First-principles data

crystal; symmetry; theory; remark; result
PbZrS3; Pnma; DFT-r2SCAN; -; "G 19.3 GPa; tensile modulus 48.2 GPa; Poisson ratio (ν) 0.25; calculated density 5.32 g/cm³; hydrostatic bulk modulus 29.7 GPa; universal anisotropy 1.2"
Li2NpPuS4; P2/m; DFT-r2SCAN; -; ΔHf -1.91 eV/atom
C8H6Br2O4; P21/c; r2SCAN+rVV10; -; "electron occupation of the 2p subshell per carbon atom 2.4; mean energy of the filled carbon 2p states measured from the valence band edge -5.79 eV; electron occupation of the 1s subshell per hydrogen atom 0.7; mean energy of the filled hydrogen 1s states measured from the valence band edge -5.45 eV; electron occupation of the 2p subshell per oxygen atom 4.3; mean energy of the filled oxygen 2p states measured from the valence band edge -4.38 eV"
BaCu2V2O8; P-1; DFT-r2SCAN; -; average electron effective mass 7.00 m₀
Cs2SF6; P-3m1; r2SCAN with spin–orbit coupling; -; electronic band gap at the r2SCAN+SOC level 3.97 eV
Cs2Pt3USe6; Fmmm; r2SCAN+rVV10; -; "b-axis hole effective mass 3.0 m₀; hole eff. mass (c direction) 4.2 m₀; m*h,a 6.0 m₀"
CuNb2Te4; Pm; DFT-r2SCAN; -; worst-axis ρ0λ 90.7 ×10⁻¹⁶ Ω m²
Tl2CeSmS4; P2/m; DFT-HSE06; 4f levels left out; theoretical minimum direct band gap 2.46 eV